{"compound": "YRuIn", "space_group": "P-62m", "method": "DFT-r2SCAN", "Y 4d partial density of states at the Fermi level per eV per Y atom": 0.59, "Ru 4d partial density of states at the Fermi level per eV per Ru atom": 1.08, "In 5s partial density of states at the Fermi level per eV per In atom": 0.097, "In 5p partial density of states at the Fermi level per eV per In atom": 0.55}
{"compound": "Ca4Au3Bi", "space_group": "I4/mmm", "method": "DFT-r2SCAN", "Ca 3d partial density of states at the Fermi level per eV per Ca atom": 0.41, "Au 5d partial density of states at the Fermi level per eV per Au atom": 0.033, "Bi 6s partial density of states at the Fermi level per eV per Bi atom": 0.023, "Bi 6p partial density of states at the Fermi level per eV per Bi atom": 0.17}
{"compound": "Co2NiGe", "space_group": "I4/mmm, no. 139", "method": "DFT-r2SCAN", "Co 3d partial density of states at the Fermi level per eV per Co atom": 1.02, "Ni 3d partial density of states at the Fermi level per eV per Ni atom": 0.40, "Ge 4s partial density of states at the Fermi level per eV per Ge atom": 0.046, "Ge 4p partial density of states at the Fermi level per eV per Ge atom": 0.29}
{"compound": "Sr6IrSb2", "space_group": "P-62m, no. 189", "method": "r2SCAN+rVV10", "Sr 4d partial density of states at the Fermi level per eV per Sr atom": 0.34, "Ir 5d partial density of states at the Fermi level per eV per Ir atom": 0.098, "Sb 5s partial density of states at the Fermi level per eV per Sb atom": 0.013, "Sb 5p partial density of states at the Fermi level per eV per Sb atom": 0.10}
{"compound": "Sc4CS2", "space_group": "Cmmm, no. 65", "method": "DFT-r2SCAN", "Sc 3d partial density of states at the Fermi level per eV per Sc atom": 0.67, "C 2p partial density of states at the Fermi level per eV per C atom": 0.053, "S 3p partial density of states at the Fermi level per eV per S atom": 0.043}
{"compound": "La2AgZn3", "space_group": "Fmmm, no. 69", "method": "DFT-r2SCAN", "La 5d partial density of states at the Fermi level per eV per La atom": 1.28, "La 4f partial density of states at the Fermi level per eV per La atom": 0.14, "Ag 4d partial density of states at the Fermi level per eV per Ag atom": 0.047, "Zn 3d partial density of states at the Fermi level per eV per Zn atom": 0.011}
{"compound": "PuPd5Al2", "space_group": "I4/mmm", "method": "DFT-r2SCAN", "Pu 6d partial density of states at the Fermi level per eV per Pu atom": 0.24, "Pu 5f partial density of states at the Fermi level per eV per Pu atom": 0.33, "Pd 4d partial density of states at the Fermi level per eV per Pd atom": 0.14, "Al 3p partial density of states at the Fermi level per eV per Al atom": 0.26}
{"compound": "Zn3Ga2Al2", "space_group": "P-1, no. 2", "method": "DFT-r2SCAN", "Zn 3d partial density of states at the Fermi level per eV per Zn atom": 0.014, "Ga 4s partial density of states at the Fermi level per eV per Ga atom": 0.074, "Ga 4p partial density of states at the Fermi level per eV per Ga atom": 0.33, "Al 3p partial density of states at the Fermi level per eV per Al atom": 0.31}
{"compound": "Y2Ni3PdGa4", "space_group": "P-4m2, no. 115", "method": "DFT-r2SCAN", "Y 4d partial density of states at the Fermi level per eV per Y atom": 0.76, "Ni 3d partial density of states at the Fermi level per eV per Ni atom": 0.54, "Pd 4d partial density of states at the Fermi level per eV per Pd atom": 0.22, "Ga 4s partial density of states at the Fermi level per eV per Ga atom": 0.034, "Ga 4p partial density of states at the Fermi level per eV per Ga atom": 0.49}
{"compound": "Y8C3Se4S", "space_group": "R-3m, no. 166", "method": "DFT-r2SCAN", "Y 4d partial density of states at the Fermi level per eV per Y atom": 0.37, "C 2p partial density of states at the Fermi level per eV per C atom": 0.074, "Se 4p partial density of states at the Fermi level per eV per Se atom": 0.056, "S 3p partial density of states at the Fermi level per eV per S atom": 0.028}
{"compound": "Ti6V2Mo", "space_group": "P-1, no. 2", "method": "DFT-r2SCAN", "Ti 3d partial density of states at the Fermi level per eV per Ti atom": 1.01, "V 3d partial density of states at the Fermi level per eV per V atom": 0.82, "Mo 4d partial density of states at the Fermi level per eV per Mo atom": 0.51}
{"compound": "Y2Ta4Zn3N3", "space_group": "C2/c", "method": "DFT-r2SCAN", "Y 4d partial density of states at the Fermi level per eV per Y atom": 0.75, "Ta 5d partial density of states at the Fermi level per eV per Ta atom": 0.73, "Zn 3d partial density of states at the Fermi level per eV per Zn atom": 0.019, "N 2p partial density of states at the Fermi level per eV per N atom": 0.093}
{"compound": "Y6Co2Te", "space_group": "Immm", "method": "DFT-r2SCAN", "Y 4d partial density of states at the Fermi level per eV per Y atom": 0.52, "Co 3d partial density of states at the Fermi level per eV per Co atom": 0.37, "Te 5s partial density of states at the Fermi level per eV per Te atom": 0.027, "Te 5p partial density of states at the Fermi level per eV per Te atom": 0.069}
{"compound": "Ba2Cu4InGe3", "space_group": "P-4m2, no. 115", "method": "DFT-r2SCAN", "Ba 5d partial density of states at the Fermi level per eV per Ba atom": 0.53, "Cu 3d partial density of states at the Fermi level per eV per Cu atom": 0.16, "In 5s partial density of states at the Fermi level per eV per In atom": 0.078, "In 5p partial density of states at the Fermi level per eV per In atom": 0.58, "Ge 4s partial density of states at the Fermi level per eV per Ge atom": 0.042, "Ge 4p partial density of states at the Fermi level per eV per Ge atom": 0.63}
{"compound": "Y2Ag3SnS6", "space_group": "C2/m, no. 12", "method": "DFT-r2SCAN", "Ag 4d partial density of states at the Fermi level per eV per Ag atom": 0.054, "Y 4d partial density of states at the Fermi level per eV per Y atom": 0.098, "Sn 5s partial density of states at the Fermi level per eV per Sn atom": 0.53, "Sn 5p partial density of states at the Fermi level per eV per Sn atom": 0.031, "S 3p partial density of states at the Fermi level per eV per S atom": 0.16}
{"compound": "La8Ga2Al", "space_group": "C2/m, no. 12", "method": "DFT-r2SCAN", "La 5d partial density of states at the Fermi level per eV per La atom": 0.80, "La 4f partial density of states at the Fermi level per eV per La atom": 0.094, "Ga 4s partial density of states at the Fermi level per eV per Ga atom": 0.016, "Ga 4p partial density of states at the Fermi level per eV per Ga atom": 0.24, "Al 3p partial density of states at the Fermi level per eV per Al atom": 0.27}
{"compound": "Y2Ir4GaGe3", "space_group": "P-4m2", "method": "DFT-r2SCAN", "Y 4d partial density of states at the Fermi level per eV per Y atom": 0.75, "Ir 5d partial density of states at the Fermi level per eV per Ir atom": 0.48, "Ga 4s partial density of states at the Fermi level per eV per Ga atom": 0.036, "Ga 4p partial density of states at the Fermi level per eV per Ga atom": 0.50, "Ge 4s partial density of states at the Fermi level per eV per Ge atom": 0.036, "Ge 4p partial density of states at the Fermi level per eV per Ge atom": 0.38}
{"compound": "Sc5RuPt4", "space_group": "P4/mmm, no. 123", "method": "DFT-r2SCAN", "Sc 3d partial density of states at the Fermi level per eV per Sc atom": 0.40, "Ru 4d partial density of states at the Fermi level per eV per Ru atom": 0.21, "Pt 5d partial density of states at the Fermi level per eV per Pt atom": 0.24}
{"compound": "ordered Mg0.8Zn0.2Pt3", "space_group": "P4/mmm, no. 123", "method": "DFT-r2SCAN", "Pt 5d partial density of states at the Fermi level per eV per Pt atom": 0.92, "Zn 3d partial density of states at the Fermi level per eV per Zn atom": 0.023}
{"compound": "Ag2Sn2Bi", "space_group": "P4/mbm, no. 127", "method": "DFT-r2SCAN", "Ag 4d partial density of states at the Fermi level per eV per Ag atom": 0.066, "Sn 5s partial density of states at the Fermi level per eV per Sn atom": 0.088, "Sn 5p partial density of states at the Fermi level per eV per Sn atom": 0.56, "Bi 6s partial density of states at the Fermi level per eV per Bi atom": 0.037, "Bi 6p partial density of states at the Fermi level per eV per Bi atom": 0.56}
{"compound": "ZrTi2Ga4", "space_group": "I4/mmm", "method": "DFT-r2SCAN", "Zr 4d partial density of states at the Fermi level per eV per Zr atom": 0.90, "Ti 3d partial density of states at the Fermi level per eV per Ti atom": 1.30, "Ga 4s partial density of states at the Fermi level per eV per Ga atom": 0.011, "Ga 4p partial density of states at the Fermi level per eV per Ga atom": 0.16}
{"compound": "LaZnAl", "space_group": "Imma, no. 74", "method": "DFT-r2SCAN", "La 5d partial density of states at the Fermi level per eV per La atom": 0.86, "La 4f partial density of states at the Fermi level per eV per La atom": 0.098, "Zn 3d partial density of states at the Fermi level per eV per Zn atom": 0.015, "Al 3p partial density of states at the Fermi level per eV per Al atom": 0.32}
{"compound": "Zn6Ga2Al", "space_group": "C2/m", "method": "DFT-r2SCAN", "Zn 3d partial density of states at the Fermi level per eV per Zn atom": 0.006, "Ga 4s partial density of states at the Fermi level per eV per Ga atom": 0.11, "Ga 4p partial density of states at the Fermi level per eV per Ga atom": 0.27, "Al 3p partial density of states at the Fermi level per eV per Al atom": 0.22}
{"compound": "NiPt", "space_group": "C2/m, no. 12", "method": "DFT-r2SCAN", "Ni 3d partial density of states at the Fermi level per eV per Ni atom": 1.21, "Pt 5d partial density of states at the Fermi level per eV per Pt atom": 0.58}
{"compound": "LaPdPt4", "space_group": "P-6m2, no. 187", "method": "DFT-r2SCAN", "La 5d partial density of states at the Fermi level per eV per La atom": 0.19, "La 4f partial density of states at the Fermi level per eV per La atom": 0.043, "Pd 4d partial density of states at the Fermi level per eV per Pd atom": 0.43, "Pt 5d partial density of states at the Fermi level per eV per Pt atom": 0.63}
{"compound": "PdCu2Ga8", "space_group": "C2/m, no. 12", "method": "DFT-r2SCAN", "Pd 4d partial density of states at the Fermi level per eV per Pd atom": 0.20, "Cu 3d partial density of states at the Fermi level per eV per Cu atom": 0.11, "Ga 4s partial density of states at the Fermi level per eV per Ga atom": 0.11, "Ga 4p partial density of states at the Fermi level per eV per Ga atom": 0.26}
{"compound": "Fe3Sb(PO4)4", "space_group": "Pm, no. 6", "method": "r2SCAN+U", "Fe 3d partial density of states at the Fermi level per eV per Fe atom": 0.19, "Sb 5s partial density of states at the Fermi level per eV per Sb atom": 0.83, "Sb 5p partial density of states at the Fermi level per eV per Sb atom": 0.017, "P 3p partial density of states at the Fermi level per eV per P atom": 0.013, "O 2p partial density of states at the Fermi level per eV per O atom": 0.062}
{"compound": "La3Ge2Si4", "space_group": "C2/m", "method": "DFT-r2SCAN", "La 5d partial density of states at the Fermi level per eV per La atom": 0.54, "La 4f partial density of states at the Fermi level per eV per La atom": 0.18, "Ge 4s partial density of states at the Fermi level per eV per Ge atom": 0.084, "Ge 4p partial density of states at the Fermi level per eV per Ge atom": 0.30, "Si 3p partial density of states at the Fermi level per eV per Si atom": 0.31}
{"compound": "Fe3GaGe2", "space_group": "P6/mmm", "method": "DFT-r2SCAN", "Fe 3d partial density of states at the Fermi level per eV per Fe atom": 0.45, "Ga 4s partial density of states at the Fermi level per eV per Ga atom": 0.002, "Ga 4p partial density of states at the Fermi level per eV per Ga atom": 0.095, "Ge 4s partial density of states at the Fermi level per eV per Ge atom": 0.025, "Ge 4p partial density of states at the Fermi level per eV per Ge atom": 0.12}
{"compound": "Ba2Sr3Mg4", "space_group": "P-3m1, no. 164", "method": "DFT-r2SCAN", "Ba 5d partial density of states at the Fermi level per eV per Ba atom": 1.27, "Sr 4d partial density of states at the Fermi level per eV per Sr atom": 0.97}
{"compound": "Sn3Ge", "space_group": "P-4m2", "method": "DFT-r2SCAN", "Sn 5s partial density of states at the Fermi level per eV per Sn atom": 0.005, "Sn 5p partial density of states at the Fermi level per eV per Sn atom": 0.036, "Ge 4s partial density of states at the Fermi level per eV per Ge atom": 0.011, "Ge 4p partial density of states at the Fermi level per eV per Ge atom": 0.034}
{"compound": "Hf4Pd15Au", "space_group": "P4/mmm", "method": "DFT-r2SCAN", "Hf 5d partial density of states at the Fermi level per eV per Hf atom": 0.20, "Pd 4d partial density of states at the Fermi level per eV per Pd atom": 0.11, "Au 5d partial density of states at the Fermi level per eV per Au atom": 0.21}